crystal  symmetry  case  method  remark  result
reaction Al(acac)(CH3)2* → Al(CH3)2* + acac* on Al-terminated RuAl(100)  -  acac: acetylacetonate  r2SCAN+rVV10//rev-vdW-DF2  this method puts whole depositions too far uphill  reaction energy (each species adsorbed separately) 1.85 eV
single gas-phase pair of neutral K and Xe atoms  -  zero of energy at infinitely separated atoms, lowest electronic state obtained  scalar-relativistic MP2  not checked against measurements  interaction energy (0.9 Å apart) 280.3 eV; interaction energy (1 Å apart) 196.7 eV; interaction energy (1.1 Å apart) 139.2 eV; interaction energy (1.2 Å apart) 98.63 eV; interaction energy (1.3 Å apart) 70.80 eV; interaction energy (1.4 Å apart) 52.19 eV
trimethyl(pyrrolidino)silane adsorbed on amorphous SiO2 with 4.1 OH per nm²  -  coverage 0.69 per nm², reacted: SiC7H18N (with H from the surface, unbound)  r2SCAN+rVV10  this method missed its lab check; one small patch, and a learned potential made the glass; the surface is metastable, as it has a lower form; other products may be lower  reactive adsorption energy from the gas (negative if exothermic) -1.19 eV
a single Co adatom on monolayer h-BN  -  unreacted with the surface  HSE06+D3(BJ)//r2SCAN+rVV10  the same calculation in r2SCAN+rVV10 missed its lab check  binding energy against the free atom (positive if bound) 0.17 eV
an O vacancy near the interface of Al2O3 on Al0.25Ga0.75N(0001)  -  3.2 Å into the amorphous Al2O3 from interface 2, the N face, (000-1), of Al0.25Ga0.75N against Al2O3, at a site bonded to 3 Al  TASK  one site in one model; the same calculation in HSE06 missed its lab check  transition level above valence band of Al0.25Ga0.75N (+1/0) 3.22 eV
CH2CH adsorbed on Co/Si-terminated CoSi2(110)  -  -  rev-vdW-DF2  this method missed its lab check  formation energy (against CH4(g) and H2(g)) 1.48 eV
MgO  -  hydrogen interstitial adjacent to the hydrogen interstitial (H_{i}–H_{i}), energetically preferred configuration in each charge state  DFT-r2SCAN  the pair may not be bound; not checked against measurements  lowest principal value of the elastic dipole (positive if it expands the crystal) (charge -2, Fermi level at the valence band top) 20.4 eV; middle principal value of the elastic dipole (positive if it expands the crystal) (charge -2, Fermi level at the valence band top) 26.1 eV; highest principal value of the elastic dipole (positive if it expands the crystal) (charge -2, Fermi level at the valence band top) 26.7 eV
InGaZnO4  P2/m  antisite zinc on the gallium sublattice adjacent to a vacant oxygen site (Zn_{Ga}–Va_{O}), ordered cation arrangement, most stable geometry at each charge q  DD-r2SCAN  not checked against measurements  lowest principal value of the elastic dipole (positive if it expands the crystal) (charge -1, Fermi level at the valence band top) -6.0 eV; middle principal value of the elastic dipole (positive if it expands the crystal) (charge -1, Fermi level at the valence band top) -4.4 eV; highest principal value of the elastic dipole (positive if it expands the crystal) (charge -1, Fermi level at the valence band top) -2.3 eV
HfO2 (polar orthorhombic, No. 29) doped with Sc and Ta on 6.25% and 6.25% of the cation sites respectively  -  σ = 0, Hf28Sc2Ta2O64 SQS (one configuration), homogeneous P reversal through P4_2/nmc  DFT-PBEsol  the same calculation in r2SCAN+rVV10 missed its lab check; real films switch at far lower fields  intrinsic coercive field from the path's steepest slope (forward) 17.4 MV/cm; intrinsic coercive field from the path's steepest slope (backward) 19.1 MV/cm
acac adsorbed on Ir(211)  -  acac: acetylacetonate  rev-vdW-DF2  -  net Bader charge on the adsorbate -0.50 e; work function change on adsorption (one adsorbate per 1.09 nm²) -1.09 eV; highest harmonic wavenumber of the adsorbate 3059 cm-1
bare Ru(0001)  -  reaction HfCl4 → HfCl3* + Cl* at a full inhibitor layer of butanoic acid (bound by nPrCOOH → C4H7O2* + ½ H2; 6.3 per nm²), less one molecule per cell,, 1.57 nm² cell, gas at 10 Pa  transition-state theory on rev-vdW-DF2//r2SCAN+rVV10  not checked against measurements; from a constrained structure, not a true saddle; includes a rearrangement of the surface; the inhibitors move aside, over an unknown barrier; the top may be a constrained point on the way into the layer; with estimated vibrations  log10 of the net rate per site in s⁻¹, ignoring competing reactions (150 °C) -9.5; log10 of the net rate per site in s⁻¹, ignoring competing reactions (250 °C) -7.8; log10 of the net rate per site in s⁻¹, ignoring competing reactions (350 °C) -6.6
m-ZrO2  -  substitutional silicon on the zirconium site (Si_{Zr}), charge +1, spin 1/2, about C1 symmetry, nucleus: O with 1 Si at 1.62 Å and 2 Zr at 2.17 to 2.19 Å, 2.73 Å from the atom with the most spin  DFT-HSE06  -  isotropic ¹⁷O hyperfine coupling a -5.73 MHz; axial ¹⁷O hyperfine coupling b (A∥ = a + 2b) -3.03 MHz; quadrupole coupling eQVzz/h of ¹⁷O -2.75 MHz; field-gradient asymmetry η 0.86; net spin on the atom (in its Voronoi cell) 0.015 electrons; net s spin on the atom (in its PAW sphere) 0.001 electrons
the gas-phase dissociative ionization e⁻ + AlCl2(OH2) → AlCl2 + H2O⁺ + 2 e⁻  -  -  PBE0-D3(BJ)//ωB97X-D3(BJ)  not checked against measurements  thermochemical threshold energy at 0 K 13.22 eV
Si3N4 (amorphous, surface F: 4.3 nm⁻², surface NH: 4.3 nm⁻²)  -  etch step (*N)3SiF + CHF3(g) → (*N)2SiF2 + *N(CHF2) (CHF3 breaking the Si-N back bond), Si site with initial bond lengths Si-F 1.58 Å and Si-N 1.73, 1.77, 1.80 Å, breaking the 1.73 Å bond, 1.16 nm² cell  transition-state theory on RPBE//r2SCAN+rVV10  r2SCAN+rVV10 missed its lab check on barriers; a lower path may exist; its edge-sharing tetrahedra may be unusually reactive; one patch of a glass that a learned potential made; one site of one small amorphous model; the surface is metastable, as it has a lower form  log10 of the rate of crossing the barrier in s⁻¹ (from the gas at 1 Torr, per free site, 25 °C) -56.4; log10 of the rate of crossing the barrier in s⁻¹ (from the gas at 1 Torr, per free site, 250 °C) -31.3; log10 of the rate of crossing the barrier in s⁻¹ (from the gas at 1 Torr, per free site, 600 °C) -17.7
GaN  -  antisite gallium on the nitrogen sublattice (Ga_{N}), charge 0, spin 1, about C3v symmetry, nucleus: N with 4 Ga at 1.92 to 1.97 Å, 3.39 Å from the atom with the most spin, mean of 3 alike  DFT-HSE06  -  principal ¹⁴N hyperfine value (smallest in size) 2.05 MHz; principal ¹⁴N hyperfine value (middle in size) 2.12 MHz; principal ¹⁴N hyperfine value (largest in size) 4.87 MHz; core-polarization part of the isotropic ¹⁴N hyperfine coupling -0.77 MHz
otherwise clean Si0.75Ge0.25(001) 2×1 surface  -  reaction H* + H* → H2(g) (recombinative desorption) at neighbouring atoms of two dimers in one row (Si-H and Si-H), 2.41 nm² surface cell  HSE06-D3(BJ)//r2SCAN+rVV10  r2SCAN+rVV10 missed its lab check on barriers; one random arrangement of the alloy  activation barrier 1.94 eV; reverse barrier (from the adsorbed products) 0.33 eV
decomposition of surface-bound NH2NH to surface-bound NH2N and hydrogen adatom on Ni(111)  -  -  harmonic transition-state theory on RPBE//rev-vdW-DF2  -  log10 of the forward rate constant in s⁻¹ (200 °C) 4.8; log10 of the forward rate constant in s⁻¹ (300 °C) 6.5; log10 of the forward rate constant in s⁻¹ (400 °C) 7.7; log10 of the backward rate constant in s⁻¹ (300 °C, per site at unit coverages) 2.3
clean Mo(110)  -  reaction Mo(MeCp)(CO)2(NO) → O* + C8H7MoNO2* (Mo(MeCp)(CO)2(NO) = dicarbonyl(methylcyclopentadienyl)(nitrosyl)molybdenum) at a full inhibitor layer of (dimethylamino)trimethylsilane (bound by SiMe3(NMe2) → SiC5H14N* + ½ H2; 2.0 per nm²), less one molecule per cell,, supercell area 1.54 nm², p_gas = 10 Pa  transition-state theory on r2SCAN+rVV10  not checked against measurements; an unconfirmed saddle; with estimated vibrations  log10 of the net rate per site in s⁻¹, ignoring competing reactions (150 °C) 4.2; log10 of the net rate per site in s⁻¹, ignoring competing reactions (250 °C) 4.2; log10 of the net rate per site in s⁻¹, ignoring competing reactions (350 °C) 4.1
the gas-phase dissociative electron attachment e⁻ + ZnMe(nBu) → Zn(nBu)⁻ + CH3  -  -  PBE0-D3(BJ)//ωB97X-D3(BJ)  not checked against measurements  thermochemical threshold energy at 0 K 2.29 eV
(0001) face of graphite  -  one impact of a neutral 36 eV Ar atom, perpendicular impact on a slab at 0 K, lateral offsets of 0.70 and 0.72 Å from two uppermost C atoms, depth positive below the highest host atom and negative above  r2SCAN molecular dynamics  one trajectory, not a mean  distance from the projectile to its nearest atom (at 1 fs) 3.39 Å; distance from the projectile to its nearest atom (at 5.9 fs) 2.76 Å; distance from the projectile to its nearest atom (at 10.9 fs) 2.16 Å; distance from the projectile to its nearest atom (at 16.4 fs) 1.67 Å; distance from the projectile to its nearest atom (at 19 fs) 1.57 Å; distance from the projectile to its nearest atom (at 25.4 fs) 1.69 Å
gaseous Zr(vinyl)(OMe)3  -  -  PBE0-D3(BJ)  -  dipole moment 2.04 D; HOMO energy -7.00 eV; computed HOMO-LUMO gap 6.50 eV; zero-point energy 432.9 kJ/mol; standard entropy at 298 K 532 J/(mol K); harmonic wavenumber of the strongest infrared band 1208 cm-1
gaseous Al(hfac)  -  name: (hexafluoroacetylacetonato)aluminium  ωB97M-V//ωB97X-D3(BJ)  -  C 2p share of the extra electron's orbital in the relaxed anion 63 %; O 2p share of the extra electron's orbital in the relaxed anion 27 %; F 2p share of the extra electron's orbital in the relaxed anion 5 %; share of the extra electron's orbital in the relaxed anion that lies outside the free atoms' occupied shells 4 %; root-mean-square radius of the extra electron's orbital in the relaxed anion 1.9 Å
single gas-phase pair of neutral Zr and Re atoms  -  zero of energy at infinitely separated atoms, lowest electronic state obtained  scalar-relativistic ωB97M-V  not checked against measurements; lacks spin-orbit coupling, which matters here  interaction energy (1.8 Å apart) -0.154 eV; interaction energy (2 Å apart) -2.077 eV
clean Si(001)-(2×1) surface  -  reaction 2 P (top layer) → P2(g) + a dimer vacancy (desorption of a group V dimer) at the two atoms of one dimer (bare P and bare P), 2.36 nm² surface cell  HSE06-D3(BJ)//r2SCAN+rVV10  not checked against measurements; its electronic state is in doubt  reaction energy (to the separated products) 5.57 eV
clean Si(001)-2×1  -  reaction AsH3(g) → AsH2* + H* (dissociative adsorption; AsH2 goes to the Si atom and H to the C atom) at the two atoms of one dimer (bare Si and bare C), 2.36 nm² cell  transition-state theory on rev-vdW-DF2//r2SCAN+rVV10  r2SCAN+rVV10 missed its lab check on barriers  log10 of the rate constant of crossing the barrier in s⁻¹ (from the adsorbed state, 800 °C) 10.3; log10 of the rate constant of crossing the barrier in s⁻¹ (from the adsorbed state, 1000 °C) 10.7
decomposition of adsorbed SiH4 to adsorbed SiH3 and adsorbed H on silicon-terminated C54 TiSi2(111) with 7.3 preadsorbed chlorine atoms per square nanometer  -  surface cell area 1.36 nm²  rev-vdW-DF2  this method missed its lab check on clean surfaces' barriers; the layer has a lower arrangement that the search missed; the surface itself rearranges; counts from the reactant's rearranged layer; the top may be too high, as its layer is in a higher form than the reactant's; may include a further rebuilding of the surface; any barrier to entering the layer is left out  energy of the transition state relative to the gas-phase reactant 0.29 eV
gas-phase reaction BMe(NH2)2 → B(NH2)2 + Me  -  -  r2SCAN-D4//PBE0-D3(BJ)  not checked against measurements  bond dissociation enthalpy at 298 K 403.6 kJ/mol
baddeleyite-type HfO2  -  substitutional carbon on the oxygen site adjacent to substitutional tantalum on the hafnium site (C_{O}–Ta_{Hf}), q = +2, 3-coordinate O site, point group C1  RPBE at r2SCAN's lattice  -  bond length C-O (at the defect) 1.449 Å
La4C2Cl5  Immm  r2SCAN structure, axes a < b < c  DFT-PBEsol  without dispersion, so weakly bound layers or chains may lie too far apart  mean Fermi velocity 4.16 ×10⁵ m/s
WSi2  I4/mmm  freestanding [001]-oriented nanowire, 1.03 nm in diameter,, 48 atoms per unit cell, composition W16Si32  DFT-r2SCAN  -  mean change in bond length on relaxing from the ideal cut -1.1 %; largest distance between nuclei across the wire 9.6 Å
Mo on Zr's site in amorphous ZrB2  -  mean over sites  RPBE on r2SCAN geometries  not checked against measurements; a learned potential made the glass; sites were chosen for an easy hop of the host's atom  binding energy to a neighbouring Zr vacancy (positive if they attract) 0.01 eV
Si0.5Ge0.5(100)-(2×1), with one H on each dimer atom  -  band of the antisymmetric N-C stretch of CH3 bonded to N (mixed with the skeletal bend at Hf bonded to three N and Si; rock of CH3 bonded to N; 3 modes per cell) at the reacting site after the step Si-H* + Hf(NMe2)4 → Si-Hf(NMe2)3* + HNMe2, 1.2 nm² cell  r2SCAN+rVV10  one random arrangement of the alloy; the product may have lower forms  harmonic wavenumber of the band's lowest mode 1175 cm-1; harmonic wavenumber of the band's highest mode 1191 cm-1